Cu2ZnSnS4 [I-42m] by r2SCAN+rVV10 => calculated band-gap energy 0.34 eV
lead tin sulfide (PbSn2S3) [Immm] by LDA => atomic volume 23.8 Å^3/atom